crystal, symmetry, case, theory, remark, "nearest-neighbour K–Se distance, charge state +1 [angstrom]", "nearest-neighbour K–Se distance, charge state -1 [angstrom]"
GeAsSe, Pnna, K_i center, HSE06, this charge state isn't settled, 2.92, 2.93